Calculated properties

1. 4L GaSe (stacking sequence AbbA CaaC AccA CbbC, from the bottom), stacking written from the bottom layer up, anion sites capitalized: HSE06 on r²SCAN+rVV10 geometries (remark: not checked against measurements) site-averaged electrostatic potential difference φ_2 − φ_1 (layers indexed bottom to top) 23.9 mV, site-averaged electrostatic potential difference φ_3 − φ_2 (layers indexed bottom to top) 0.0 mV, site-averaged electrostatic potential difference φ_4 − φ_3 (layers indexed bottom to top) -23.9 mV
2. 6-layer WSe2 slab in AbA CaC AbA BcB AbA BcB registry, stacking written from the bottom layer up, anion sites capitalized: r²SCAN+rVV10 (remark: not checked against measurements) site-averaged electrostatic potential difference φ_2 − φ_1 (layers indexed bottom to top) 53.9 mV, transferred electron density Δn from layer 1 (lower) to layer 2 (upper) -1.52 ×10¹² cm⁻², site-averaged electrostatic potential difference φ_3 − φ_2 (layers indexed bottom to top) -47.8 mV, transferred electron density Δn from layer 2 (lower) to layer 3 (upper) 1.48 ×10¹² cm⁻², site-averaged electrostatic potential difference φ_4 − φ_3 (layers indexed bottom to top) -47.8 mV, transferred electron density Δn from layer 3 (lower) to layer 4 (upper) 1.47 ×10¹² cm⁻²